Calculated properties

Zr2Cu2GaAl (space group P-6m2, No. 187), at the lattice parameters of Zr2Pt2GaAl by HSE06 => density of states within about 0.2 eV of the Fermi energy 0.607 states/eV per atom
BaIrH6 (space group R-3m, No. 166) by SCAN => density of states within about 0.2 eV of the Fermi energy 0.534 states/eV per atom, spin polarization P close to the Fermi level -96.13 %, maximum spin magnetic moment on a single atom 0.914 Bohr magnetons
Rh4AgLi (space group Pmmm, No. 47), shear strain of +3.6% between the [010] and [001] directions by revTPSS => density of states within about 0.2 eV of the Fermi energy 1.144 states/eV per atom
LaCuGa2 (space group R-3m, No. 166), at the lattice parameters of LaAuGa2 by HSE12s => density of states within about 0.2 eV of the Fermi energy 0.394 states/eV per atom, Fermi velocity averaged over the Fermi surface 6.175 10⁵ m/s
Y3CuZn2 (space group P-3m1, No. 164) by HSE12s => density of states within about 0.2 eV of the Fermi energy 0.723 states/eV per atom
Nb5Hf (space group C2/m, No. 12) by HSE06 => density of states within about 0.2 eV of the Fermi energy 1.122 states/eV per atom
dicobalt silicide (space group Fm-3m, No. 225) by SCAN => density of states within about 0.2 eV of the Fermi energy 1.180 states/eV per atom, Fermi velocity averaged over the Fermi surface 3.587 10⁵ m/s, maximum spin magnetic moment on a single atom 0.000 Bohr magnetons
AlB4P5 (space group R3m) by r2SCAN+SOC => density of states within about 0.2 eV of the Fermi energy 0.057 states/eV per atom